First-principles data

According to r²SCAN+rVV10, the etch step (*Ge)(*Si)(*SiH)GeH + H2O2(g) → (*Ge)(*SiH)GeH(OH) + *Si(OH) (H2O2 breaking the Ge-Si back bond) on Si0.5Ge0.5(100)-(2×1), with one H on each dimer atom (at the Ge that starts bonded to H at 1.54, Si at 2.40, Si at 2.46 and Ge at 2.44 Å, whose 2.40 Å bond breaks, 1.22 nm² cell) (remark: one random arrangement of the alloy) has a length of the new Ge-O bond in the product of 1.84 Å and a length of the new Si-O bond in the product of 1.65 Å.
According to r²SCAN+rVV10, the etch step (*Ge)(*GeH)GeF2 + H2O(g) → (*GeH)GeF2(OH) + *GeH (H2O breaking the Ge-Ge back bond; once the site has reacted with 1 HF) on (110)-oriented germanium in which every top surface atom carries one H atom (simulation box with 1.36 nm² in-plane area) has a length of the new Ge-O bond in the product of 1.77 Å and a length of the new Ge-H bond in the product of 1.53 Å.